{"compound": "InAsO₄ (indium(III) arsenate)", "space_group": "#152", "method": "DFT (PBEsol)", "mass density [g/cc]": 4.661, "mean distance to the closest neighbouring atom [Å]": 1.768, "lattice parameter a [Å]": 5.073, "lattice constant c [Å]": 12.17, "⟨d⟩ from the In site to its 4 NNs [Å]": 2.057}